monoclinic ZrO₂, vacancy–carbon defect pair (V_O–C_O), charge +1, spin 1/2, on the O site with 4 Zr at a mean 2.21 Å and the O site with 3 Zr at a mean 2.09 Å, about C1 symmetry, nucleus: Zr with 5 O at 2.05 to 2.18 Å and 1 C at 2.18 Å, 2.18 Å from the atom with the most spin by PBEsol on HSE06 geometries (remark: this charge is never the stable one) → quadrupole coupling eQVzz/h of ⁹¹Zr -40.8 MHz, net spin on the atom (in its Voronoi cell) 0.029 electrons
ordered Hf₀.₅Zr₀.₅O₂ (space group Pc, no. 7), vacancy on the hafnium sublattice (V_Hf), polar orthorhombic phase, Hf and Zr in alternate (001) planes, charge -1, spin 1/2, about C1 symmetry, nucleus: Zr with 7 O at 2.04 to 2.29 Å, 5.12 Å from the atom with the most spin by DD-PBE0 on HSE06 geometries (remark: the state is in doubt; the sign means little, as η is near 1) → quadrupole coupling eQVzz/h of ⁹¹Zr 27.4 MHz